Simulation summary

compound & space group & method & remark & mixing energy relative to Sc₂In₂Ga₃N₇ and Sc₂In₂Al₃N₇ in the Cm structure [meV/atom] \\
\hline
Ga₂AlIn₂Sc₂N₇ & Cm & TPSS & doubtful: it includes the strain energy of another functional's geometry & 1.273 \\